Calculations on the gas-phase dissociative ionization e⁻ + pyridazine → C4H3N2⁺ (SMILES [c]1ccnnc1) + H + 2 e⁻ with r2SCAN-D4//ωB97X-D3(BJ) yield a thermodynamic threshold energy at 0 K of 12.63 eV.
With ωB97M-V//ωB97X-D3(BJ), we obtain for dissociative electron ionisation of isolated ZnH(NH₂) (products: ZnH, NH₂⁺, 2 e⁻) (remark: not checked against measurements) a thermodynamic threshold energy at 0 K of 14.74 eV.